Crystal & Space group & System & Functional & Result \\
\hline
stannite Cu2HgSiTe4 & #121 & Ru_Si center, 1 out of 5 & v2-sregTM & calculated widest band gap in the vicinity of the Fermi level 0.452 eV; calculated energy of the lowest unoccupied state relative to the highest occupied state 0.452 eV \\
Y2Pt2Pd4B & I4/mmm & neutral H interstitial, 36-atom cell & r2SCAN+rVV10 & DOS near E_F (about ±0.4 eV) 0.357 states/eV per atom \\